Calculated properties

According to RPBE on r²SCAN geometries, W interstitial in a-Mo2C (largest interstitial voids as initial sites, relaxed, arithmetic mean over sites) (remark: the same calculation in r2SCAN missed its lab check; a learned potential made the glass; other atoms move most in some hops; some hops end in hardly any well; single hops understate the barrier to diffusion) has a minimum single-hop barrier of 2.25 eV and an insertion energy at the transition state of the easiest hop, with respect to bulk W of 3.56 eV.
According to PBE0-D3(BJ) on r²SCAN+rVV10 geometries, one triplet O2 molecule in amorphous As2Se3 (at one cell's lowest site, centred 3.28 Å from the nearest atom of the undisturbed glass, closest contact O to Se 3.31 Å) (remark: not checked against measurements; a learned potential made the glass; the search can miss sites where the gas takes an electron or reacts) has a dissolution energy (referenced to the free gas, negative if favorable) of -0.16 eV.
According to optB88-vdW//rev-vdW-DF2, the reaction AlH3(N(CH3)3)* → AlH2(N(CH3)3)* + H* on Al/Ni-terminated NiAl(110) precovered with 3.7 (Cp) per nm² (cell cross-section 1.64 nm^2) (remark: the same calculation in rev-vdW-DF2 missed its lab check on clean surfaces' barriers; the layer rearranges into a higher form than its reference, and a lower one may exist; the clean surface's cell may differ in width) has a transition-state destabilization relative to the clean surface, both energies referenced to the gas (positive = less stable) of 0.59 eV.
According to DFT-HSE06, an O vacancy holding one H (charge 0; as H on metal; the missing O was bonded to 3 Ga; nearest metals Ga at 1.7 Å, Ga at 1.9 Å, Ga at 2.3 Å, Zn at 3.4 Å and Zn at 3.7 Å) in amorphous Ga-Zn mixed oxide with a molar Ga-to-Zn ratio of 1:2 (remark: not checked against measurements; a learned potential made the glass; it may ionize in a larger cell) has an energy relative to the average of the two neighboring charge states (positive if this form is never stable) of 0.67 eV.